DFT results

the aqueous cleavage of the Si-O bond of SiH2(OSiH3)-OSiH3 (a cluster model of hydrogen silsesquioxane) by HF, 3 further explicit waters, etchant at 1 mol/L, associative path / B3LYP-D4/C-PCM (remark: this method missed its lab check) / Gibbs energy rise at 25 °C (between the two points that set ωB97M-V's barrier): 60.4 kJ/mol